Computed values

a single Hf adatom at an A step (with a square microfacet) of Ag(111) / transition-state theory on RPBE with r2SCAN+rVV10's prefactor (remark: the same calculation in r2SCAN+rVV10 missed its lab check on barriers; the adatom is metastable, as it's lower once it enters or rearranges the surface; the prefactor is assumed, and may be tenfold off) / rate per path of descending the step by exchange (25 °C): 5.5e+09 s⁻¹ / rate per path of descending the step by exchange (100 °C): 1.7e+10 s⁻¹ / rate per path of descending the step by exchange (250 °C): 5.9e+10 s⁻¹
single Cu adatom at a close-packed step on vicinal Ni(100) / transition-state theory on RPBE (remark: the same calculation in r2SCAN+rVV10 missed its lab check on barriers; the prefactor is assumed, and may be tenfold off) / rate per path of descending the step by exchange (25 °C): 0.00045 s⁻¹ / rate per path of descending the step by exchange (100 °C): 0.69 s⁻¹ / rate per path of descending the step by exchange (250 °C): 2900 s⁻¹ / rate per path of descending the step by exchange (400 °C): 300000 s⁻¹